Computed values

Hg3Zn4Te7 in I-4m2; GGA-PBEsol; shear modulus (Hill average): 18.85 GPa; Young's modulus (Hill average): 49.81 GPa; elastic constant C11: 76.19 GPa; elastic constant C12: 24.43 GPa; elastic constant C13: 38.62 GPa
Sr4MgSe5 in R-3m; PET-OMAD-S (machine-learned potential); bulk modulus: 46 GPa
L21 NbRu2Al, +1.5% (001) biaxial strain; rev-vdW-DF2; lowest optical phonon at the zone centre (negative if imaginary): 189.3 cm⁻¹
Ta2P3 in P-6m2, fixed Mo2P3 cell; r2SCAN meta-GGA; density of states within about 0.2 eV of the Fermi level: 0.576 states/eV per atom
RbScTe2 in R-3m; r2SCAN meta-GGA; static dielectric constant: 13.8
CoRu3Pd4Si4 in I-42m; BEEF-vdW; density of states within about 0.4 eV of the Fermi level: 0.907 states/eV per atom; spin polarisation near the Fermi level: -16.92 %; largest spin moment on one atom: 0.872 μB
BaTiAs2S8 in P-3; optB88-vdW; hole mass (harmonic mean over directions): 1.070 m_e
CsLi2Sb in Pmmn; r²SCAN+D3(BJ) (remark: doubtful); static dielectric constant: 10.1
KRbI2BrCl in P1; HSE06 hybrid DFT; volume: 43.3 Å³/atom
YAuSe2 in C2/m; GGA-PBEsol; electron effective mass: 0.30 m_e
TaIrGe in F-43m, on the lattice of TaIrSi; r2SCAN meta-GGA; mean distance to the nearest neighbour: 2.562 Å; mean distance from the Ge site to its 4 nearest neighbours: 2.562 Å
AgCuGa2S2Te2 in C2; HISS; calculated band gap: 1.88 eV